Computed values

At the hybrid DFT (HSE06) level, SrLaAlVO6 in I-4 shows a theoretical band gap of 2.55 eV.
According to DFT (r2SCAN), K₂ZnZrS₄ in Cm, no. 8 has a theoretical band gap of 1.33 eV.
According to hybrid DFT (HSE06), Cs₄NbSbS₃ in R3m, no. 160 has a theoretical band gap of 1.93 eV.
According to hybrid DFT (HSE06), Mg₂ScTaO₆ in R3, no. 146 has a theoretical band gap of 6.10 eV.